amorphous In-Ga-Zn oxide (In:Ga:Zn = 1:2:1), O atom (bonded to 2 Ga and 1 Zn; to 1 In, 2 Ga and 1 Zn without the defect; 2.76 Å from the defect) at interstitial H (charge -1; as a hydroxyl; nearest metals Ga at 2.4 Å, Ga at 2.4 Å, In at 2.8 Å, Ga at 2.9 Å and Ga at 3.0 Å) by LAK on r2SCAN geometries (remark: such values missed their lab check; a learned potential made the glass; it may ionize in a larger cell; metals trap two of the electrons, and in HSE06 such forms are almost never as stable as charge +1; includes a lasting rearrangement of the glass) => ¹⁷O quadrupole coupling C_Q (eQV_zz/h) 4.88 MHz
amorphous In-Ga-Zn oxide (In:Ga:Zn = 1:4:1), O atom (neighbours Ga at 1.99 Å (which has 5 O), Ga at 2.00 Å (5 O), In at 2.11 Å (5 O)), defect-free, quenched sample 8, 1 eV broadening, energy scale calibrated to ZnO's measured peak by r2SCAN with half a core hole (remark: not checked against measurements; a learned potential made the glass) => O K-edge XANES peak height (absolute cross section, peak 1 of 3) 1.06 Mb, X-ray absorption cross-section σ at the 2nd of 3 O K-edge peaks 1.02 Mb, O K-edge XAS peak height (absolute cross section, 3rd of 3 peaks) 0.65 Mb
H interstitial in an amorphous In-Hf mixed oxide (In:Hf = 5:1 by moles of metal), mean over sites by HSE06 (relaxed in HSE06) (remark: a learned potential made the glass; not checked against measurements; leaves out levels buried in the valence band, so may be too shallow; some of its traps are shallow in r2SCAN, and may ionise in a larger cell) => occupied single-particle defect level vs. conduction band minimum, q = -1, hydroxyl adjacent to two trapped electrons -1.04 eV
bare (110)-oriented tungsten surface, surface W atom (bonded to 10 W, and to N and Zr of the adsorbate; 0.1 Å above the adsorbate-free surface's top heavy atom) beside intact adsorbed ZrCp(NMe2)3, coverage 0.88 per nm² by r2SCAN+rVV10 (remark: partly dissociated, with a bond stretched by over 18%) => min. W-W bond distance 2.71 angstrom, longest W–W bond length 3.29 angstrom, distance from surface W to the bonded N atom of the adsorbate 2.37 angstrom, distance from surface W to the bonded Zr atom of the adsorbate 2.96 angstrom
dissociation of one CH₃CH(CH₂)CH₃ ligand from adsorbed Al(CH₃CH(CH₂)CH₃)3, giving Al(CH₃CH(CH₂)CH₃)2* and CH₃CH(CH₂)CH₃*, on Al/Sc-terminated Al₃Sc(111) at an I precoverage of 5.4 nm⁻², 2.03 nm² cell by rev-vdW-DF2 (remark: this method missed its lab check on clean surfaces' barriers; the saddle has no imaginary mode on a rigid slab) => forward activation barrier from the adsorbed reactant 0.89 eV
a CuInP2S6-type monolayer of AgLaP2S6, relaxed from a polar start, dipole pointing down by r2SCAN+rVV10 (remark: another form is lower than the polar one) => in-plane lattice parameter a 6.407 angstrom
(0001) surface of β-Si₃N₄ covered by 6.0 NH₂ and 6.0 NH per nm², reaction N-H* + SbCl3 → N-SbCl2* + HCl (first ligand exchange), 1.50 nm² cell by r2SCAN+rVV10 => bond distance of the new Sb-N bond in the product state 2.00 angstrom
(111)-oriented bixbyite Y₂O₃ fluorinated to 3.1 bridging F per nm² and then covered with 0.5 adsorbed HF per nm², reaction HF(g) → HF(surface, split or whole), 1.94 nm² cell by r2SCAN+rVV10 (remark: not checked against measurements) => mean reaction energy between zero coverage and this coverage -2.48 eV
amorphous oxide with a metal composition of In:Ga:Zn = 1:3:6, O atom (bonded to 1 Ga and 3 Zn; 3.59 Å from the defect) at interstitial H (charge -1; as a hydroxyl; nearest metals Zn at 2.6 Å, Zn at 2.6 Å, Zn at 2.6 Å, Ga at 2.7 Å and Zn at 2.7 Å) by LAK on r2SCAN geometries (remark: such values missed their lab check; a learned potential made the glass; metals trap two of the electrons, and in HSE06 such forms are almost never as stable as charge +1; includes a lasting rearrangement of the glass) => ¹⁷O quadrupole coupling C_Q (eQV_zz/h) -1.86 MHz
baddeleyite (ZrO₂), Ta(Zr)-V(O), charge 0, spin 1/2, on the O site with 4 Zr at a mean 2.21 Å, about C1 symmetry, nucleus: Zr with 6 O at 2.04 to 2.31 Å, 3.32 Å from the atom with the most spin by HSE06 => Voronoi atomic spin population ρ 0.023 electrons, integrated s spin density inside the atomic PAW sphere 0.001 electrons, d-projected spin magnetization within the atom's PAW sphere 0.015 electrons
elementary step Al(CH₂CHCH₂)(CH₃)* + * → Al(CH₃)* + CH₂CHCH₂* on Al-terminated Ni₂Al₃(101̄1) by rev-vdW-DF2 => breaking Al-C bond distance at the TS 3.57 angstrom, imaginary frequency of the transition state (magnitude, rigid slab) 45 cm⁻¹, ΔZPE‡ (forward) -0.01 eV
amorphous oxide with a metal composition of In:Ga:Zn = 2:1:2, O atom (bonded to 1 Ga and 3 Zn; 2.92 Å from the defect) at an O vacancy (charge +2; the missing O was bonded to 3 In and 1 Zn; nearest metals Zn at 2.0 Å, In at 2.2 Å, In at 2.6 Å, Zn at 2.8 Å and In at 3.2 Å) by HSE06 on r2SCAN geometries (remark: such values missed their lab check; a learned potential made the glass) => ¹⁷O quadrupole coupling C_Q (eQV_zz/h) 2.27 MHz
amorphous oxide with a metal composition of In:Ga:Zn = 3:1:2, Zn atom (bonded to 4 O; 1.83 Å from the defect) at an O vacancy (charge +2; the missing O was bonded to 1 In, 1 Ga and 1 Zn; nearest metals Zn at 1.8 Å, Ga at 2.0 Å, In at 2.6 Å, In at 3.3 Å and In at 3.4 Å) by HSE06 on r2SCAN geometries (remark: such values missed their lab check; a learned potential made the glass; the structure isn't a minimum in HSE06) => C_Q (e²qQ/h) of ⁶⁷Zn 14.2 MHz
amorphous oxide with a metal composition of In:Ga:Zn = 2:1:3, O atom (bonded to 2 In and 2 Zn; 3.80 Å from the defect) at interstitial H (charge -1; as H on metal; nearest metals In at 1.8 Å, Zn at 2.4 Å, Zn at 2.5 Å, In at 2.8 Å and Zn at 3.0 Å) by HSE06 on r2SCAN geometries (remark: such values missed their lab check; a learned potential made the glass; usually not the lowest form at this charge) => ¹⁷O quadrupole coupling C_Q (eQV_zz/h) 1.56 MHz
ferroelectric orthorhombic HfO₂, Al(Hf)-F(O), charge -1, spin 1/2, on the O site with 3 Hf at a mean 2.10 Å, about C1 symmetry, nucleus: Hf with 7 O at 2.05 to 2.28 Å, 3.24 Å from the atom with the most spin by r2SCAN on HSE06 geometries (remark: hardly checked against measurements for such a metal; this charge is never the stable one; the electron may be partly the host's own; the orbital term is left out, and may be large; the isotropic part lacks core polarization) => isotropic component of the ¹⁷⁷Hf hyperfine tensor -5.00 MHz, ¹⁷⁷Hf anisotropic hyperfine parameter b (A∥ = a + 2b) 6.94 MHz
polar o-ZrO₂ co-doped on the cation sublattice with La (12.5%) and W (6.25%), stress-free, one quasi-random Zr26La4W2O64 cell by HSE06 (remark: not checked against measurements) => unit-cell edge length a 5.364 angstrom, unit-cell parameter b 5.138 angstrom, c-axis lattice parameter 5.157 angstrom
otherwise H-covered Ge(001) with a (2×1) reconstruction, reaction Ge2H6(g) → GeH3* + GeH3* (dissociative adsorption; GeH3 goes to the Ge atom and GeH3 to the Ga atom) at the two atoms of one dimer (bare Ge and bare Ga), 2.56 nm² cell by rev-vdW-DF2//r2SCAN+rVV10 (remark: r2SCAN+rVV10 missed its lab check on barriers) => surface reaction barrier from the adsorbed reactant, E_act 0.73 eV, E_TS − E(separated reactants) 0.27 eV, reverse barrier height E_b,rev 1.48 eV, overall energy barrier (largest rise from any state to a later one) 0.73 eV
one boron atom introduced into the amorphous Ti₄₂Si₈N₅₀ structure, in one cell, at the highest saddle of the easiest endless path, with nearby atoms N 1.50, N 1.55, Ti 2.24, Ti 2.44, Ti 2.44, Ti 2.46, Ti 2.83 Å away by r²SCAN (remark: a learned potential made the glass) => partial charge on boron from Bader analysis 1.09 e, estimated partial volume per B atom -0.3 Å3, largest shift in a host atom's position (one nitrogen atom) 0.49 angstrom
second intermediate on the aqueous F⁻ pathway for breaking the Si-O bond of the Si(OSiH₃)F₂-OSiH₃ cluster representing SiO₂, 1 further explicit water, etchant at 1 mol/L, associative path; at this point: adduct by B3LYP-D4/C-PCM => r(Si–O_leaving) 1.720 angstrom
insertion CoCl₂(g) + SiCl₂(g) → Co(SiCl₃)Cl(g) by PW6B95-D3(BJ)//ωB97X-D3(BJ) (remark: the same calculation in ωB97M-V missed its lab check on transition metals' reaction enthalpies; a ground state's spin is unsure) => heat of reaction ΔH at 298 K -95.7 kJ mol⁻¹
GaAs (F-43m), interstitial Cu at the Ga core of the Lomer edge dislocation, Burgers vector 1/2⟨110⟩, line along ⟨110⟩, glide plane (001), core structure: 5/7 ring, one defect per 16.0 Å of line by r²SCAN (remark: this method missed its lab check in Si; includes the potential of a charged line, which depends on the cell; the crystal between the cell's cores is strongly sheared) => dislocation binding energy for a Fermi level 0.24 eV above the valence band maximum, positive if attractive 0.88 eV, dislocation binding energy for a Fermi level 0.37 eV above the valence band maximum, positive if attractive 0.88 eV
hexagonal AlN (No. 186), Li interstitial at an a-type TED, Burgers vector 1/3⟨11-20⟩, line along [0001], glide plane (1-100), core structure: 4 ring, one defect per 10.0 Å of line by HSE06 on r2SCAN geometries (remark: the same calculation in r2SCAN missed its lab check in Si; the clean core has a lower form, which was corrected for; the core shifts or is rebuilt, so it depends on the defects' spacing) => dislocation binding energy for a Fermi level 0.5 eV above the valence band maximum, positive if attractive 1.53 eV, dislocation binding energy for a Fermi level 3.72 eV above the valence band maximum, positive if attractive 2.65 eV
Si(100)-(2×1), with one Cl on each dimer atom, one impact of a neutral 25 eV Xe atom, incident along the normal, on a line that passes 1.91 Å from Si 1.2 Å below the top and 0.14 Å from Si 2.5 Å below the top, slab at 0 K, depths below the host's highest atom, negative above it by r2SCAN molecular dynamics (remark: one trajectory, not a mean) => PE gain (t = 67.8 fs) 1.79 eV, PE gain (t = 79.7 fs) 3.41 eV, PE gain (t = 95.3 fs) 9.37 eV, PE gain (t = 134.3 fs) 13.12 eV, PE gain (t = 282.7 fs) 17.12 eV, PE gain (t = 408.7 fs) 15.50 eV
pre-reactive complex for the protonolysis reaction Nb(OH)₃F₂ + H₂O → Nb(OH)₄F + HF in the gas phase, singlet by r2SCAN-D4//ωB97X-D3(BJ) (remark: not checked against measurements) => relative enthalpy ΔH at 298 K (isolated reactants taken as zero) -54.0 kJ mol⁻¹